First-principles data

We ran AM05 on BiMg5Ga2 in No. 139 (remark: doubtful: it includes the strain energy of another functional's geometry) and found that its formation energy referenced to the Pm-3m phases of GaBi3 and GaMg3 is -48.18 meV/atom.